Computed values

Q: What does hybrid DFT (HSE06) give for Ir7NiSn2Ge2 (Cm) (remark: doubtful: it includes the strain energy of another functional's geometry)?
A: The energy relative to the composition-weighted average of Ir7NiGe4 and Ir7NiSn4 in their C2/m forms is 8.463 meV atom⁻¹.